First-principles data

Crystal, Symmetry, Case, Method, Remark, Result
"germanium-doped Hf₀.₅Zr₀.₅O₂ in the polar Pca2_1 phase, Ge on 9.38% of cation sites", -, "stress-free, one quasi-random Zr15Hf14Ge3O64 cell, single domain, axis 1 the long one and 3 along the polarization as counted from fluorite", LDA, not checked against measurements, elastic stiffness C11 343 GPa; elastic stiffness C22 394 GPa; elastic stiffness C33 398 GPa; elastic stiffness C23 144 GPa; elastic stiffness C13 118 GPa; elastic stiffness C12 142 GPa
bare Mo(110) surface, -, "surface Mo atom (bonded to 10 Mo, and to C and Pt of the adsorbate; 0.1 Å above the adsorbate-free surface's top heavy atom; one of 2 alike) beside the adsorbed product of the step Pt(MeCp)Me3 → Pt(MeCp)Me2* + Me*, coverage 0.89 per nm²", r2SCAN+rVV10, the product may have lower forms, shortest Mo–Mo bond length 2.64 Å; longest Mo-Mo bond distance 3.17 Å; substrate–adsorbate bond distance d(Mo–C) 2.34 Å; substrate–adsorbate bond distance d(Mo–Pt) 2.68 Å
adsorbate-free AlN(101̄0), -, "etch step *NH2 + *NH → *N + NH3(g) (NH3 forming from NH2 and a neighbouring NH; once the site has reacted with 3 HCl), 0.93 nm² cell", RPBE//r2SCAN+rVV10, not checked against measurements; the initial surface may have a lower form, net reaction energy after product desorption 3.34 eV; reaction energy excluding product desorption 2.60 eV
fluorinated (1̄11) surface of monoclinic ZrO₂ with 18.0 F atoms per nm², -, "reaction ZrCl* + F* + HCl(g) → ZrCl2* + HF(g) at a top Zr atom (originally bonded to already come out onto the surface, 6.4 Å from its site, and has 6 F), in a rebuilt form of the surface, 1.33 nm² cell", rev-vdW-DF2//r2SCAN+rVV10, "not checked against measurements; the surface has many rebuilt forms, and lower ones may exist; the surface is metastable, as it has a lower form", reaction energy of ligand uptake 0.27 eV
β-ZrF₄(100) with one additional formula unit of ZrF₄, -, "reaction Zr(acac)* + F* + Hacac(g) → Zr(acac)2* + HF(g) at the added Zr atom (originally bonded to 6 F), 1.54 nm² cell", r2SCAN+rVV10, not checked against measurements, reaction energy of ligand uptake -0.52 eV
F adatom on a bare Al(111) slab, -, coverage 0.91 per nm², vdW-DF2, -, "shortest interfacial F-Al bond, adsorbate F to substrate Al 1.70 Å"
4H polytype of SiC (P6₃mc) with nitrogen substituted for 6.25% of its silicon atoms (3.0×10²¹ dopants per cm³), -, "periodic array of neutral dopants, site beside 4 C (quasi-cubic), at the undoped r2SCAN lattice, site symmetry m, no spin-orbit coupling", TASK on r2SCAN geometries, "not checked against measurements; another form is close in energy, and other methods may prefer it", mag. moment/dopant 1 μB; site-projected magnetic moment of N 0.39 μB; spin moment on the atoms adjacent to N 0.19 μB
a free-standing (-101) film of 8 cation layers cut from monoclinic (P21/c) ZrO2, -, bare, r2SCAN+rVV10, not checked against measurements, "modulus of the in-plane polar displacement u_IP (cations relative to anions, slab centre) 0.040 Å; magnitude of the out-of-plane cation off-centering relative to the anions at the slab center 0.000 Å"
OH-terminated α-cristobalite SiO₂(101) bearing 4.9 single Si–OH groups per square nanometer, -, "Nb atom (bonded to 5 Cl, and to O of the surface) of intact adsorbed NbCl5, coverage 0.61 per nm²", r2SCAN on r2SCAN+rVV10 geometries, -, "Bader effective charge of niobium in the ground state 2.44 e; Bader atomic charge q(Nb) in the core-hole final state, hole charge counted 2.18 e; core-hole-induced increase in the adsorbate's Bader electron count (overestimates CT) 0.14"
"H/O/TiN(111) with a full O layer on the next-layer N sites and an H:O ratio of 1:3, H sitting on O", -, "bis(ethylcyclopentadienyl)ruthenium adsorbed on a full inhibitor layer of trimethoxy(propyl)silane (bound by Si(nPr)(OMe)3 + H* → SiC5H13O2* + CH4O; 1.8 per nm²), 1.62 nm² cell, gas at 10 Pa", transition-state theory on optB88-vdW//r2SCAN+rVV10, not checked against measurements; with estimated vibrations, "log10(equilibrium coverage) of the molecularly adsorbed species at 250 °C, as a fraction of sites and with reactions neglected -5.3"
alpha-quartz germanium dioxide, P3₁21, "oxygen divacancy, charge -1, spin 1/2, about C2 symmetry, nucleus: O with 2 Ge at 1.72 to 1.80 Å, 3.78 Å from the atom with the most spin, mean of 2 alike", HSE06, -, ¹⁷O principal hyperfine coupling constant (smallest in magnitude) -41.0 MHz; ¹⁷O principal hyperfine coupling constant (middle by magnitude) -41.3 MHz; principal component of A(¹⁷O) with the largest absolute value -60.8 MHz; A_iso^core(¹⁷O) 4.53 MHz
"cerium-doped ZrO₂ in the polar Pca2_1 phase, Ce on 6.25% of cation sites", -, "(001) film at +1% biaxial strain, one quasi-random Zr30Ce2O64 cell", r2SCAN+rVV10, -, "mean Ce charge state from Bader partitioning, positive for electron loss 2.42 e; mean Zr charge state from Bader partitioning, positive for electron loss 2.69 e; mean O charge state from Bader partitioning, positive for electron loss -1.34 e"
an O vacancy in amorphous In-Ga-Zn oxide (In:Ga:Zn = 10:1:1), -, "177-atom sample no. 5, Fermi level at the conduction band minimum, against ½O2", HISS, a learned potential made the glass; not checked against measurements, "E_f + E_m (lowest formation energy, long-range migration barrier), q = +2 3.36 eV"
gaseous HfF4⁺, -, "doublet, cation of: hafnium tetrafluoride", ωB97X-D3(BJ), -, Hirshfeld charge of the hafnium atom 1.38 e; lowest Hirshfeld partial charge on any F atom -0.19 e; max. Hirshfeld charge on one F atom -0.01 e; Hirshfeld ρ_s(Hf) -0.02; minimum stockholder (Hirshfeld) spin population at an individual F atom 0.00; highest fluorine atomic spin population (Hirshfeld) 0.51
clean (100) surface of TiC, -, "reaction MoO2Cl2 → MoOCl2* + O*, 1.21 nm² cell, gas at 10 Pa", transition-state theory on optB88-vdW//r2SCAN+rVV10, r2SCAN+rVV10 missed its lab check on sticking probabilities; a higher saddle may lie on the way; with estimated vibrations, "log10 k_fwd (k_fwd in s⁻¹, adsorbed reactant) at 250 °C -3.2"
an isolated pair of neutral Re and Bi atoms, -, "lowest electronic state found, head-on collision, by centre-of-mass energy", scalar-relativistic Hartree-Fock, "not checked against measurements; lacks spin-orbit coupling, which matters here", apsis of the collision at 3 eV 2.200 Å; apsis of the collision at 10 eV 1.920 Å; apsis of the collision at 30 eV 1.641 Å; apsis of the collision at 100 eV 1.324 Å
gas-phase reaction Mo(O)Me4 → Mo(O)Me3 + Me, -, -, a collision-limit estimate on ωB97M(2)//PBE0-D3(BJ), not checked against measurements, upper-limit estimate of log10(k_∞ / s⁻¹) at T = 200 °C 3.0; upper-limit estimate of log10(k_∞ / s⁻¹) at T = 300 °C 5.8; upper-limit estimate of log10(k_∞ / s⁻¹) at T = 400 °C 7.8
"silicon-rich a-SiN:H ([H] = 13 at.%, cell composition Si₅₂N₅₆H₁₆)", -, "reaction Si-N + HF → Si-F + H-N of one molecule with one Si-N bond, at one 1.79 Å bond picked for a low product, with the attacked Si bonded to 3 N and 1 Si, and the leaving N to 3 Si at angles of 111° and 128° to the bond, with the molecule beside it, before it reacts", r2SCAN+rVV10, the glass is a bond-switching model, Bader atomic charge Q of the attacked silicon centre 2.22 e; Bader charge on the leaving N atom -2.24 e; Bader charge of the fluorine from the molecule -0.81 e; Bader charge on the transferred H atom 0.71 e
"In-Ga-Zn oxide (amorphous, 3:1:2 metal atomic ratio)", -, "O atom (bonded to 2 In and 2 Zn; 3.42 Å from the defect) at an O vacancy holding one H (charge +1; as H on metal; the missing O was bonded to 4 In; nearest metals In at 2.0 Å, In at 2.3 Å, In at 2.4 Å, In at 2.4 Å and In at 3.4 Å)", LAK on r2SCAN geometries, such values missed their lab check; a learned potential made the glass; the structure isn't a minimum in HSE06; includes a lasting rearrangement of the glass, ¹⁷O QCC (C_Q) 2.25 MHz
IGZO (InGaZnO₄), P2/m, "vacancy on the Ga sublattice, with its cations ordered, net spin 1 μB at charge 0 and 0 μB at charge -1", DD-r2SCAN, one charge is never the lowest (negative U); the same atoms are lower as another defect; such values missed their lab check, "structural relaxation energy of the q = 0 state from the atomic positions of the q = -1 state 1.50 eV; S_HR in charge state 0, from the geometry of charge state -1 49; ħΩ (charge 0, 0/-1 configuration coordinate) 27 meV; structural relaxation energy of the q = -1 state from the atomic positions of the q = 0 state 1.62 eV; S_HR in charge state -1, from the geometry of charge state 0 54; ħΩ (charge -1, 0/-1 configuration coordinate) 27 meV"
germanium (Ge), Fd3̄m, "intrinsic SF on (111), with 2×10²⁰ free electrons per cm³", r2SCAN, -, normal displacement across the fault (positive for expansion) 0.026 Å
elementary step SiI₂N(CH₃)₂* + * → SiIN(CH₃)₂* + I* on C54-TiSi₂(111) with Si termination, -, -, harmonic transition-state theory on optB88-vdW//rev-vdW-DF2, the same calculation in rev-vdW-DF2 missed its lab check on barriers, "log10 of the forward rate constant in s⁻¹ at 200 °C 10.1; log10 of the forward rate constant in s⁻¹ at 300 °C 10.5; log10 of the forward rate constant in s⁻¹ at 400 °C 10.9; log10 of the site-normalized backward rate constant in s⁻¹ at unit coverages, 300 °C 10.0"
V_O in amorphous Ga-Zn-O (Ga:Zn = 1:2 at. ratio), -, mean over samples, HSE06 (relaxed in HSE06) + transition-state theory with r2SCAN prefactors, a learned potential made the glass; not checked against measurements, "Arrhenius activation energy of the defect diffusivity (q = +2, 100–400 °C) 1.53 eV"
otherwise adsorbate-free Si(001)-(2×1), -, "reaction AsH2* → AsH* + H* (decomposition of an adsorbed fragment; the group's H moves to a surface Si atom that is bonded to its site, and its As atom bonds to a surface Si atom that is bonded to its site) at neighbouring atoms of two dimers in one row (Si-AsH2 and Si-H), 2.36 nm² cell", RPBE//r2SCAN+rVV10, "r2SCAN+rVV10 missed its lab check on barriers; a state with two lone dangling bonds may have a lower, spin-polarized form; the reference surface isn't in its lowest form", activation energy 0.35 eV; reverse reaction barrier 0.57 eV